{"formula": "BaMn₂P₂", "sg": "I4/mmm", "xc": "r²SCAN", "atomisation energy per atom [eV per atom]": 4.10}